DFT results

Task: estimate the r²SCAN result for an O_i center in Cs11Sb3O13 (P1, #1).
Answer: binding energy (BE) of one additional O atom 1.22 eV, ΔV on adding one O atom -8.2 Å³ and Δμ_tot of the cell upon incorporation of a single O atom 0.00 μB

Task: estimate the r²SCAN result for an O_i center in In4Rh2Hf5 (Pbam, #55).
Answer: binding energy (BE) of one additional O atom 3.09 eV, ΔV on adding one O atom 2.5 Å³ and Δμ_tot of the cell upon incorporation of a single O atom 0.00 μB

Q: What does r²SCAN give for an O_i center in Ca20Si8O42C3 (P1, #1)?
A: The binding energy (BE) of one additional O atom is 0.62 eV and the ΔV on adding one O atom is -6.2 Å³.

Task: estimate the r²SCAN result for an O_i center in Cu2BaO2 (I4_1/amd, #141).
Answer: binding energy (BE) of one additional O atom 0.64 eV, ΔV on adding one O atom 4.6 Å³, Δμ_tot of the cell upon incorporation of a single O atom 0.00 μB and unsigned volume change induced by one extra oxygen atom 4.6 Å³

Q: What does r2SCAN+U give for interstitial O in BaSr11Fe8O24 (Cm) (remark: may include the filling of a band)?
A: The binding energy (BE) of one additional O atom is 0.38 eV.

Task: estimate the r²SCAN result for an O_i center in Ti2Ba4Rb2O9 (I4/m, #87).
Answer: binding energy (BE) of one additional O atom 0.06 eV, ΔV on adding one O atom 9.6 Å³ and Δμ_tot of the cell upon incorporation of a single O atom 0.00 μB

Task: estimate the r²SCAN result for interstitial O in Hf9Re4Co (P63/mmc).
Answer: binding energy (BE) of one additional O atom 5.61 eV, ΔV on adding one O atom 0.3 Å³ and Δμ_tot of the cell upon incorporation of a single O atom 0.00 μB

Task: estimate the r²SCAN result for interstitial O in HfTe (P-6m2).
Answer: binding energy (BE) of one additional O atom 4.07 eV, ΔV on adding one O atom 9.0 Å³ and Δμ_tot of the cell upon incorporation of a single O atom 0.00 μB

Task: estimate the r²SCAN result for an O_i center in NiHf5Sb3 (P6_3/mcm, #193).
Answer: binding energy (BE) of one additional O atom 2.69 eV, ΔV on adding one O atom 12.5 Å³ and Δμ_tot of the cell upon incorporation of a single O atom 0.00 μB

Task: estimate the r2SCAN+rVV10 result for an O_i center in Nb2Sr5O10 (C2, #5).
Answer: binding energy (BE) of one additional O atom 0.73 eV, ΔV on adding one O atom 1.9 Å³ and Δμ_tot of the cell upon incorporation of a single O atom 0.00 μB

Q: What does r²SCAN give for an O_i center in SnHf2 (Pnma, #62)?
A: The binding energy (BE) of one additional O atom is 4.40 eV, the ΔV on adding one O atom is 6.2 Å³ and the Δμ_tot of the cell upon incorporation of a single O atom is 0.00 μB.

Q: What does r2SCAN+U give for an O_i center in wurtzite cobalt(II) oxide?
A: The binding energy (BE) of one additional O atom is -0.96 eV, the ΔV on adding one O atom is 0.9 Å³, the Δμ_tot of the cell upon incorporation of a single O atom is 2 μB and the unsigned volume change induced by one extra oxygen atom is 0.9 Å³.

Task: estimate the r2SCAN+U result for an O_i center in GaInFeO4 (P2/m, #10).
Answer: binding energy (BE) of one additional O atom 1.01 eV, ΔV on adding one O atom 8.9 Å³ and Δμ_tot of the cell upon incorporation of a single O atom 0.00 μB

Task: estimate the r²SCAN result for an O_i center in InZr3 (I4/mmm, #139).
Answer: binding energy (BE) of one additional O atom 5.29 eV, ΔV on adding one O atom 5.7 Å³ and Δμ_tot of the cell upon incorporation of a single O atom 0.00 μB

Task: estimate the r²SCAN result for interstitial O in Nb3ReOs (R-3m).
Answer: binding energy (BE) of one additional O atom 1.53 eV, ΔV on adding one O atom 7.7 Å³ and Δμ_tot of the cell upon incorporation of a single O atom 0.00 μB

Task: estimate the r²SCAN result for interstitial O in TiAs (P63/mmc).
Answer: binding energy (BE) of one additional O atom 1.25 eV, ΔV on adding one O atom 8.5 Å³ and Δμ_tot of the cell upon incorporation of a single O atom 1.37 μB